[r²SCAN on r²SCAN+rVV10 geometries] pristine am-InGaZnO4 surface, In atom (bonded to 3 C, and to O of the surface) of intact adsorbed InEt3, adsorption density 0.86 nm⁻² (remark: one small patch, and a learned potential made the glass; at best metastable, as a reacted form is lower): Bader charge of In (ground state) = 1.26 e, Bader charge of In (with the core hole, counting its charge) = 1.59 e, adsorbate's gain of Bader electrons with the core hole (which overstates the charge transfer) = 0.20